tetragonal Ge [P4_32_12], (001) slab, slab thickness 5.3 Å, H-passivated by LDA → ionization energy 4.9 eV
zinc-blende GaBi, (110) slab, slab thickness = 13.4 Å by r2SCAN → ionization energy 4.1 eV
CdI2, S on the I site in a sheet, +1% in-plane biaxial strain, 12.5% S doping by r2SCAN (remark: doubtful) → ionization energy 6.5 eV
Na4SnS4 [P-421c], (001) surface, 10.5 Å film by HSE06@PBE → ionization energy 6.6 eV